Within r2SCAN, a Ta substitutional on Nb (Ta_Nb) in Cs₂NaNbOF₅ in I4mm (substitution level 1/4) (remark: doubtful: two programs disagree under PBEsol) is found to have a lattice constant c of 8.740 Å and a d_avg (doped site to nearest atom) of 1.783 Å. FePbO₃ in R3̄ was studied in r2SCAN+rVV10 (remark: doubtful), where its lattice constant c equals 19.52 Å. A Ge substitutional on O (Ge_O) in scheelite LuVO₄ (substitution level 1/16) was studied in r2SCAN, where its lattice constant c equals 10.95 Å, its d_avg (doped site to nearest atom) equals 1.848 Å and its per-atom volume change ΔV/V_0 equals 5.927 %. Within HSE06+D3, a S substitutional on O (S_O) (site 2 of 3) in NO₃Br in P2₁2₁2₁ (x_S = 8.33%) is found to have a lattice constant c of 11.99 Å and a per-atom volume change ΔV/V_0 of 9.329 %. Within HSE06, a Ce substitutional on Ti (Ce_Ti) in tetragonal PbTiO₃ in P4mm (x_Ce = 25%) (remark: doubtful) is found to have a lattice constant c of 4.855 Å. La2Pt4Ga3Si in C222 was studied in r2SCAN, where its lattice constant c equals 10.07 Å. Within r2SCAN, Tl substituting for Pb (site 1 of 2) in Pb3O4 in Pbam (8.33% Tl) is found to have a lattice constant c of 3.470 Å, an average distance from the dopant site to its 6 nearest neighbors of 2.291 Å and a per-atom volume change ΔV/V_0 of -0.916 %. Within r2SCAN, Ag substituting for In in Pd4In3 in R-3 (1 in 12) is found to have a lattice constant c of 5.607 Å, an average distance from the dopant site to its 14 nearest neighbors of 3.000 Å and a per-atom volume change ΔV/V_0 of -0.930 %.